Calculated properties

| crystal | system | method | gain in potential energy (at 291.97 fs) [eV] |
|---|---|---|---|
| initially bare Si(100), with buckled dimers (p(2×2)), then modified (added HCl: 5.1 per nm²) | recoil ejection of SiHCl from the surface, kick along the outward normal to the group SiHCl as a whole, which has 2 Si-Si bonds to the surface and whose Si lies 1.93 Å below the highest atom, 1.18 nm² cell at 0 K, one trajectory after a recoil of 6.046 eV | r2SCAN molecular dynamics | 4.80 |